Relaxed structures from a DFT study of Ir(CH2CHCH2)(CH2CCH2) adsorbed on Si-terminated IrSi(011) (axes b < a < c) precovered with 15.3 Si per nm²

They can include metastable forms and reference structures, such as a clean host or a free molecule. Learned potentials proposed many of the starting structures, and made any amorphous part.

A slab (C6H9Ir49Si72), relaxed in rev-vdW-DF2 with the first 48 atoms held:
136
Lattice="13.176 0 0 -5.5698 11.9409 0 0 0 27.5" pbc="T T F"
Si 6.923 2.416 6
Si -0.296 2.818 6
Si 2.237 5.401 6
Si 8.194 5.803 6
Si -2.449 8.386 6
Si 3.507 8.788 6
Si 6.04 11.371 6
Si -1.179 11.774 6
Ir 0.398 0.6 6.788
Ir 4.62 2.107 6.788
Ir 8.888 3.585 6.788
Ir -0.066 5.092 6.788
Ir 4.201 6.571 6.788
Ir 8.423 8.078 6.788
Ir -0.485 9.556 6.788
Ir 3.737 11.063 6.788
Ir 6.696 0.194 7.05
Ir 10.963 1.672 7.05
Ir 2.009 3.179 7.05
Ir 6.277 4.657 7.05
Ir -2.677 6.164 7.05
Ir 1.59 7.643 7.05
Ir 5.812 9.15 7.05
Ir -3.096 10.628 7.05
Si 2.703 0.961 7.837
Si 8.66 1.364 7.837
Si 11.193 3.947 7.837
Si 3.973 4.349 7.837
Si 6.506 6.932 7.837
Si -0.713 7.334 7.837
Si 1.82 9.917 7.837
Si 7.777 10.319 7.837
Si 12.434 0.724 8.916
Si 5.215 1.126 8.916
Si 7.747 3.709 8.916
Si 0.528 4.111 8.916
Si 3.061 6.694 8.916
Si 9.018 7.096 8.916
Si -1.625 9.68 8.916
Si 4.331 10.082 8.916
Ir 10.131 0.415 9.704
Ir 1.222 1.894 9.704
Ir 5.444 3.401 9.704
Ir 9.712 4.879 9.704
Ir 0.758 6.386 9.704
Ir 5.025 7.864 9.704
Ir -3.929 9.371 9.704
Ir 0.339 10.849 9.704
Ir 2.825 4.472 9.937
Ir 3.322 0.013 10.012
Ir 7.527 1.51 9.994
Ir -1.363 2.986 9.969
Ir 7.101 5.958 10.042
Ir -1.847 7.495 10.002
Ir 2.447 8.959 9.96
Ir 6.646 10.448 9.981
Si -1.198 5.296 10.635
Si 3.488 2.31 10.711
Si 9.519 2.651 10.666
Si 7.28 8.263 10.738
Si 0.17 8.622 10.685
Si 2.609 11.232 10.731
Si -4.536 11.597 10.72
Si 4.792 5.62 10.778
Si 0.156 1.965 11.805
Si 8.519 4.941 11.829
Si 1.365 5.386 11.794
Si -0.817 10.947 11.843
Si 5.15 11.286 11.803
Si 6.018 2.441 11.859
Si 3.945 7.989 11.853
Si -3.358 8.328 11.86
Ir 10.985 1.611 12.527
Ir -0.61 4.119 12.639
Ir 1.58 7.635 12.556
Ir -3.094 10.615 12.649
Ir 6.695 0.179 12.655
Ir 4.063 1.201 12.741
Ir -2.68 6.065 12.657
Ir -1.084 8.633 12.721
Ir 8.32 2.651 12.76
Ir 2.053 3.232 12.752
Ir 7.869 7.144 12.773
Ir 5.863 9.198 12.777
Ir 3.192 10.151 12.819
Ir 7.473 11.7 12.837
Ir 6.25 4.689 12.881
Ir 3.645 5.783 12.907
Si 9.117 0.451 13.537
Si -0.403 6.434 13.536
Si 0.876 9.88 13.533
Si 4.343 3.463 13.633
Si 10.372 3.716 13.566
Si 8.215 9.444 13.627
Si 1.812 0.936 13.678
Si 5.609 6.943 13.711
Si 12.079 1.154 14.639
Si 0.439 3.594 14.667
Si 7.897 4.108 14.713
Si 2.134 6.959 14.801
Si 2.527 4.571 14.999
Si 9.768 5.789 14.96
Si -2.789 10.343 15.04
Si 6.461 0.396 15.072
Si 5.123 9.086 15.116
Si 4.42 1.472 15.225
Si -0.86 9.001 15.223
Si 2.816 9.177 15.16
Si 8.336 1.777 15.323
Si 8.061 7.375 15.266
Si 6.728 10.767 15.278
Si 5.863 4.919 15.408
Si -0.04 6.85 15.841
Si 2.424 0.541 15.903
Si 10.248 3.094 15.988
Si 8.541 9.46 16.178
Si 0.946 10.242 16.173
Si 4.206 3.57 16.321
Si 5.933 7.108 16.272
Ir -0.664 2.68 16.471
Si -1.493 5.172 16.495
C 0.064 1.025 17.48
C 1.567 0.97 17.569
H 8.883 4.598 17.578
C 9.736 3.908 17.689
H 1.993 1.948 17.858
H 11.382 0.113 18.03
C 12.475 0.082 18.067
C 11.016 4.592 18.188
H 1.895 0.231 18.326
H 9.422 3.079 18.355
C -1.098 3.513 18.416
H 7.348 11.206 18.65
H -0.152 3.92 18.813
H -2.327 5.294 19.02
H 11.735 2.709 19.091

A slab (C6H9Ir49Si72), relaxed in rev-vdW-DF2 with the first 48 atoms held:
136
Lattice="13.176 0 0 -5.5698 11.9409 0 0 0 27.5" pbc="T T F"
Si 6.923 2.416 6
Si -0.296 2.818 6
Si 2.237 5.401 6
Si 8.194 5.803 6
Si -2.449 8.386 6
Si 3.507 8.788 6
Si 6.04 11.371 6
Si -1.179 11.774 6
Ir 0.398 0.6 6.788
Ir 4.62 2.107 6.788
Ir 8.888 3.585 6.788
Ir -0.066 5.092 6.788
Ir 4.201 6.571 6.788
Ir 8.423 8.078 6.788
Ir -0.485 9.556 6.788
Ir 3.737 11.063 6.788
Ir 6.696 0.194 7.05
Ir 10.963 1.672 7.05
Ir 2.009 3.179 7.05
Ir 6.277 4.657 7.05
Ir -2.677 6.164 7.05
Ir 1.59 7.643 7.05
Ir 5.812 9.15 7.05
Ir -3.096 10.628 7.05
Si 2.703 0.961 7.837
Si 8.66 1.364 7.837
Si 11.193 3.947 7.837
Si 3.973 4.349 7.837
Si 6.506 6.932 7.837
Si -0.713 7.334 7.837
Si 1.82 9.917 7.837
Si 7.777 10.319 7.837
Si 12.434 0.724 8.916
Si 5.215 1.126 8.916
Si 7.747 3.709 8.916
Si 0.528 4.111 8.916
Si 3.061 6.694 8.916
Si 9.018 7.096 8.916
Si -1.625 9.68 8.916
Si 4.331 10.082 8.916
Ir 10.131 0.415 9.704
Ir 1.222 1.894 9.704
Ir 5.444 3.401 9.704
Ir 9.712 4.879 9.704
Ir 0.758 6.386 9.704
Ir 5.025 7.864 9.704
Ir -3.929 9.371 9.704
Ir 0.339 10.849 9.704
Ir 2.824 4.473 9.936
Ir 3.323 0.013 10.011
Ir 7.527 1.51 9.993
Ir -1.363 2.986 9.971
Ir 7.101 5.96 10.043
Ir -1.847 7.493 10
Ir 2.449 8.959 9.962
Ir 6.645 10.447 9.986
Si -1.197 5.295 10.641
Si 3.487 2.312 10.711
Si 9.52 2.651 10.668
Si 7.275 8.263 10.743
Si 0.171 8.621 10.685
Si 2.607 11.233 10.73
Si -4.531 11.597 10.712
Si 4.792 5.621 10.777
Si 0.151 1.965 11.804
Si 8.52 4.938 11.828
Si 1.361 5.386 11.797
Si -0.819 10.946 11.841
Si 5.141 11.283 11.8
Si 6.017 2.44 11.858
Si 3.948 7.991 11.857
Si -3.355 8.324 11.855
Ir 10.983 1.606 12.532
Ir 1.58 7.634 12.562
Ir 6.691 0.178 12.651
Ir 4.062 1.202 12.738
Ir -0.614 4.116 12.65
Ir -2.683 6.064 12.654
Ir -1.086 8.63 12.721
Ir -3.092 10.615 12.651
Ir 8.319 2.647 12.758
Ir 2.048 3.229 12.75
Ir 7.868 7.147 12.779
Ir 5.863 9.206 12.803
Ir 3.186 10.149 12.816
Ir 7.47 11.698 12.817
Ir 6.253 4.689 12.871
Ir 3.647 5.781 12.902
Si 9.115 0.447 13.541
Si -0.407 6.433 13.542
Si 0.865 9.883 13.531
Si 4.341 3.465 13.628
Si 10.371 3.707 13.581
Si 8.233 9.434 13.617
Si 1.808 0.927 13.666
Si 5.609 6.936 13.715
Si 12.076 1.137 14.65
Si 0.421 3.578 14.685
Si 7.898 4.103 14.709
Si 2.109 6.938 14.807
Si 2.513 4.555 14.991
Si 9.763 5.781 14.957
Si 6.449 0.388 15.069
Si 5.078 9.02 15.149
Si 2.78 9.16 15.142
Si -2.82 10.353 15.059
Si 6.667 10.703 15.118
Si 4.411 1.472 15.224
Si -0.891 8.997 15.218
Si 8.324 1.771 15.323
Si 8.066 7.379 15.279
Si 5.857 4.903 15.393
Si 2.403 0.568 15.899
Si -0.058 6.851 15.855
Si 10.252 3.057 16.003
Si 8.481 9.49 16.172
Si 0.922 10.232 16.168
Si 4.197 3.57 16.308
Si 5.944 7.075 16.288
Ir -0.671 2.658 16.502
Si -1.495 5.154 16.485
H 12.859 0.036 17.245
C 1.547 1.099 17.499
H 8.869 4.605 17.539
C 0.073 0.986 17.634
C 9.716 3.913 17.676
C 10.993 4.601 18.176
H 3.408 1.689 18.401
H 9.388 3.102 18.357
C -1.13 3.519 18.427
C 2.322 1.624 18.482
H -0.24 1.092 18.684
H -0.181 3.922 18.823
H -2.353 5.315 18.998
H 11.68 2.739 19.117
H 1.879 1.988 19.416
